Within r²SCAN+rVV10//rev-vdW-DF2, Al(Me-amd)Cl adsorbed on Al/Ir-terminated IrAl(110) (Me-amd: N,N'-dimethylacetamidinate) (remark: the same calculation in rev-vdW-DF2 missed its lab check) is found to have a formation energy (against Al(s), CH4(g), NH3(g), HCl(g) and H2(g)) of 0.13 eV. Within BEEF-vdW on rescaled rev-vdW-DF2 geometries, As in place of one N atom 4.3 Å below the TiN(100) surface (remark: the same calculation in rev-vdW-DF2 missed its lab check on pure metals; run without spin, though it may be magnetic) is found to have a substitution energy (As taken from gaseous AsH3 minus 3/2 H2, N returned to gaseous NH3 minus 3/2 H2) of 4.55 eV. the gas-phase dissociative ionization e⁻ + NiCl2(py) → NiCl(py) + Cl⁺ + 2 e⁻ (py: pyridine) was studied in B2GP-PLYP-D3(BJ)//ωB97X-D3(BJ) (remark: not checked against measurements), where its thermochemical threshold energy at 0 K equals 15.72 eV. Within PBEsol (partly with r²SCAN force constants) + T-matrix and Boltzmann transport, interstitial Fe in 3C-SiC (F-43m) (neutral, 2 unpaired electrons, 1e20 defects/cm³) (remark: the same calculation in r2SCAN missed its lab check; leaves out scattering by the defect's spin or reorientation; from a small supercell, whose images affect the defect strongly; the force constants are rough) is found to have a mean phonon-defect scattering rate (2 THz) of 0.53 ns⁻¹, a mean phonon-defect scattering rate (3 THz) of 4.0 ns⁻¹, a mean phonon-defect scattering rate (4 THz) of 26 ns⁻¹, a mean phonon-defect scattering rate (6 THz) of 250 ns⁻¹, a mean phonon-defect scattering rate (8 THz) of 130 ns⁻¹ and a mean phonon-defect scattering rate (12 THz) of 100 ns⁻¹. Within r²SCAN, Au at the coincidence interface of Cu(111) with bcc Ta(110) (substituting on the most open Cu site, one solute atom per 0.78 nm², matched at 14:10 surface cells, rotated by 10.2°, Ta strained by 3.1% and -2.7%) (remark: not checked against measurements; an idealized interface, with no sites tried inside the Ta) is found to have a segregation energy from a substitutional site in bulk Cu (negative if bound) of -0.38 eV. Within optB88-vdW//rev-vdW-DF2, the reaction Rh(C2H4)2(acac)* + O* → Rh(C2H4)2* + CH3C(O)2CHC(CH3)O* on Rh(211) (acac: acetylacetonate) (remark: the same calculation in rev-vdW-DF2 missed its lab check; only an estimate, as no saddle converged) is found to have an activation barrier from the separately adsorbed reactants of 0.75 eV. the gas-phase reaction Ni(C2H4)(CO)3 → Ni(C2H4)(CO)2 + CO was studied in ωB97M(2)//PBE0-D3(BJ) (remark: this method missed its lab check), where its bond dissociation enthalpy at 298 K equals 111.2 kJ/mol. an unsupported 4-cation-layer (111) slab cleaved from ferroelectric o-ZrO₂ (Pca21) (polar axis c, with 4 H2O taken up on each face and 1 × (H⁺ taken off on the positive face and H⁺ added on the negative face) per 46 Å² cell) was studied in r²SCAN+rVV10 (remark: not checked against measurements; some molecules are loosely bound and turn easily; sensitive to the arrangement of H), where its vacuum level at the polarization's positive face minus that at its negative face equals 0.79 eV and its change in ionisation energy from the bare film (from the bulk band edge, mean of both faces) equals -1.55 eV. Within r²SCAN+rVV10, an unsupported (010) thin film of β-phase (C2/m) Ga₂O₃ with a thickness of 10 cation layers (indexed on a 12.2 × 3.0 × 5.8 Å cell, with 3 × (O replaced by NH) on each face per 69 Å² cell) (remark: not checked against measurements) is found to have a mean bond length of N bound to 4 cations (inside the film) of 1.96 Å and a mean Bader charge of N bound to 4 cations (inside the film) of -1.59 e. Within B2GP-PLYP-D3(BJ)//ωB97X-D3(BJ), the gas-phase dissociative ionization e⁻ + SiMe2(tBu) → SiMe2 + tBu⁺ + 2 e⁻ (remark: not checked against measurements) is found to have a thermochemical threshold energy at 0 K of 9.02 eV. Within ωB97M-V/C-PCM//B3LYP-D4, the reaction Ge(SiH₃)₂F-H + F⁻ (Ge-H cleavage, aqueous, SiGe cluster model) (3 further explicit waters, etchant at 1 mol/L, associative path) (remark: this method missed its lab check; the change with temperature is unreliable; ωB97M-V's barriers for Ge and SiGe are far above those from measured etch rates) is found to have a log10 of the Eyring rate per bond in s⁻¹ (80 °C, 1 mol/L of etchant) of -10.6. Within optB88-vdW on rev-vdW-DF2 geometries, an ordered monolayer of the amine C10H6F17N (R-NH2 → RNH2*, R = 1H,1H,2H,2H-perfluorodecyl) on (001) face of bare monoclinic WO₃ (remark: not checked against measurements; a small difference, which magnifies errors) is found to have a reaction energy per added molecule (on going from 1.84 to 3.69 per nm², negative if favourable) of -2.7 eV. the gas-phase reaction Hf(N(CH3)2)3Cp + HOSiH2OSiH2OH → Hf(OSiH2OSiH2OH)(N(CH3)2)3 + CpH (second reactant: a molecular model of a pair of neighbouring silanols; surface modeled: silica) was studied in transition-state theory with Eckart tunneling on PBE0-D3(BJ)//ωB97X-D3(BJ) (remark: not checked against measurements; a proton relay through the neighboring OH wasn't searched, and can be far lower; another of the model's groups binds in the highest saddle, which may lie too low), where its log10 of the rate constant in cm³ molecule⁻¹ s⁻¹ (100 °C, high-pressure limit) equals -19.0, its log10 of the rate constant in cm³ molecule⁻¹ s⁻¹ (200 °C, high-pressure limit) equals -18.7, its log10 of the rate constant in cm³ molecule⁻¹ s⁻¹ (300 °C, high-pressure limit) equals -18.4 and its log10 of the rate constant in cm³ molecule⁻¹ s⁻¹ (400 °C, high-pressure limit) equals -18.2. polar orthorhombic (Pca21) Hf0.5Zr0.5O2 with Y on 6.25% of the cation sites, compensating vacancies on 1.56% of the O sites and uncompensated vacancies on 3.12% of the O sites (stress-free, one quasi-random Hf15Zr15Y2O61 cell, single domain, axis 1 the long one and 3 along the polarization as counted from fluorite) was studied in GGA-PBEsol (remark: not checked against measurements), where its piezoelectric constant d33 equals -3.6 pm/V, its piezoelectric constant d31 equals -0.8 pm/V, its piezoelectric constant d32 equals -2.5 pm/V, its piezoelectric constant d15 equals -2.4 pm/V, its piezoelectric constant d24 equals 8.4 pm/V and its piezoelectric constant d33,f of a clamped film (along c) equals -4.78 pm/V. The (Cᵢ–Fᵢ) defect complex in c-elemental silicon (charge 0, spin 1/2, about Cs symmetry, nucleus: Si with 1 F at 1.66 Å, 1 C at 1.79 Å and 2 Si at 2.31 Å, 1.79 Å from the atom with the most spin) was studied in r²SCAN on HSE06 geometries (remark: sensitive to the k-mesh), where its net spin on the atom (in its Voronoi cell) equals 0.006 electrons. Within LAK + Boltzmann transport with a constant mean free path, CrB-type niobium monoboride (r2SCAN structure, axes c < a < b) (remark: the same calculation in r2SCAN missed its lab check) is found to have an apparent carrier density from the size of the mean Hall coefficient at 295 K of 1.04 ×10²² cm⁻³ and a Hall mobility at 295 K per nm of mean free path of 4.14 cm²/(V s). The reaction Si-C + HF → Si-F + H-C of one molecule with one Si-C bond in non-crystalline SiCN hydrogenated to 39 at.% H (cell formula Si₃₆N₂₂C₂₈H₅₄) (at one 1.87 Å bond picked for a low transition state, with the attacked Si bonded to 4 C, and the leaving C to 1 H and 3 Si at angles of 85°, 104° and 123° to the bond) was studied in r²SCAN+rVV10 (remark: this method missed its lab check on reaction energies; the glass is a bond-switching model), where its reaction energy (from the free gas and the empty glass, negative if favourable) equals -1.63 eV. The reaction Ru(EtCp)2 → C14H17Ru* + H* (by C-H scission; Ru(EtCp)2 = bis(ethylcyclopentadienyl)ruthenium) at a full inhibitor layer of butanal (bound by butanal → C4H7O* + ½ H2; 5.9 per nm²) on bare Mo(110) slab (1.54 nm² cell, gas at 10 Pa) was studied in transition-state theory on r²SCAN+rVV10 (remark: not checked against measurements; a higher saddle may lie on the way; assumes that the H is carried off; the inhibitors move aside, over an unknown barrier; with estimated vibrations), where its log10 of the net rate per site in s⁻¹, ignoring competing reactions (150 °C) equals -25.8, its log10 of the net rate per site in s⁻¹, ignoring competing reactions (250 °C) equals -21.2 and its log10 of the net rate per site in s⁻¹, ignoring competing reactions (350 °C) equals -18.0. Within HSE, a Se_N center in β-trisilicon tetranitride (P6₃/m, hexagonal) (on the N site with 3 Si neighbours at a mean 1.74 Å, net spin 0 μB at charge -1 and 1 μB at charge -2, in a metastable form at charge -1) (remark: it has rearranged away from the named sites; one charge is never the lowest (negative U); from an extrapolated curve; such barriers missed their lab check, and real ones can be far lower) is found to have a classical capture barrier from the configuration-coordinate curves (electron capture at charge -1) of 0.03 eV. gaseous TaCl3(NH2) (name: amidotrichlorotantalum) was studied in binary-encounter-Bethe (BEB) theory on Hartree-Fock orbitals with an ωB97M-V threshold (remark: not checked against measurements; Hartree-Fock's electronic state may differ from DFT's), where its total electron-impact ionization cross section at 8 eV equals 0.0904 Å², its total electron-impact ionization cross section at 10 eV equals 0.330 Å², its total electron-impact ionization cross section at 12 eV equals 0.561 Å², its total electron-impact ionization cross section at 15 eV equals 1.98 Å², its total electron-impact ionization cross section at 20 eV equals 5.82 Å² and its total electron-impact ionization cross section at 30 eV equals 10.8 Å². TiCl4 adsorbed on a full inhibitor layer of bis(dimethylamino)dimethylsilane (bound by SiMe2(NMe2)2 → SiC6H17N2* + ½ H2; 1.9 per nm²), less one molecule per cell, on bare Ru(0001) slab (1.57 nm² cell, gas at 10 Pa) was studied in transition-state theory on r²SCAN+rVV10 (remark: not checked against measurements; with estimated vibrations), where its log10 of the equilibrium fractional coverage by the intact molecule, ignoring reactions (250 °C) equals 0.0. Within r²SCAN+rVV10, the reaction H(surface) + HI(g) → I(surface) + H2(g) on Si₀.₅Ge₀.₅(100)-2×1 with one H per dimer atom, post-replacement of 4.9 H/nm² with I (1.23 nm² cell) (remark: this method missed its lab check on metals; one random arrangement of the alloy) is found to have a mean reaction energy (from zero up to this coverage) of -0.93 eV and a mean reaction energy (from 3.3 per nm² up to this coverage) of -0.81 eV. Within r²SCAN-D4/SMD//B3LYP-D4 with no outer waters and a literature proton hydration energy, the aqueous deprotonation reaction [Ag(NH₂OH)(H₂O)₃]⁺ → [Ag(NH₂OH)(OH)] + H⁺ + 2 H₂O (ligand, in any protonation state: hydroxylamine) (remark: the same calculation in ωB97M-V/SMD missed its lab check; the method's mean absolute error on like measurements is 4.0 log units) is found to have a pKa at 25 °C of 8.5. Within HSE, a Naᵢ center in orthorhombic hafnium(IV) oxide (Pca2₁, orthorhombic) (remark: this charge state isn't settled) is found to have a distance from the Na atom to its nearest neighbour, O (charge -1) of 2.00 Å.